DFT results

Crystal, Symmetry, Case, Functional, Remark, Weakest principal silicon-29 hyperfine coupling [MHz], Intermediate-magnitude principal value of the ²⁹Si hyperfine tensor [MHz], Largest-magnitude principal value of the ²⁹Si hyperfine tensor [MHz]
diamond cubic silicon, -, "vanadium interstitial defect, charge +1, spin 2, about D2d symmetry, nucleus: Si with 4 Si at 2.35 to 2.36 Å, 6.1 Å from the atom with the most spin, mean of 8 alike", HSE, the ground state is unsure; the isotropic part lacks core polarization, -1.22, -1.33, -1.83
4H-SiC, P63mc, "As on Si's site next to a vacancy of C, 4H polytype, charge +2, spin 1/2, on the hexagonal site of C and the hexagonal site of Si, about C3v symmetry, nucleus: Si with 4 C at 1.87 to 1.93 Å, 5.33 Å from the atom with the most spin, mean of 6 alike", HSE, the isotropic part lacks core polarization, -3.34, -3.40, -4.08